Calculated properties

Compound & Space group & Method & Result \\
\hline
RePt$_3$ & I4/mmm & DFT-LDA & lowest ω$_{opt}$(Γ) (< 0 if imaginary) 123.5 cm-1 \\
NaRbZnS$_2$ & P3m1 & DFT (PBEsol) & lowest ω$_{opt}$(Γ) (< 0 if imaginary) 63.16 cm-1 \\
β-CuCNS & P6$_3$mc & r2SCAN meta-GGA & lowest ω$_{opt}$(Γ) (< 0 if imaginary) 26.53 cm-1; average high-frequency dielectric constant 4.587; static refractive index n(0) averaged over directions 2.142; birefringence (n$_e$ − n$_o$) 0.562 \\
ZnTlAlSeTe$_3$ & P1 & DFT (PBEsol) & lowest ω$_{opt}$(Γ) (< 0 if imaginary) 47.49 cm-1 \\